Calculated properties

H(ads) on Ru(10-15) with an existing CH3 coverage of 7.4 nm⁻², simulation cell of 1.35 nm² in the surface plane; rev-vdW-DF2; smallest bond length between H of the adsorbate and Ru of the surface 1.86 angstrom